Simulation summary

CaPt3CuB [P6/mmm]
functional: SevenNet-0 (machine-learned potential)
K0: 148 GPa

LaCu3O4 [Pm-3n]
functional: MACE-MPA-0 (machine-learned potential)
K0: 152 GPa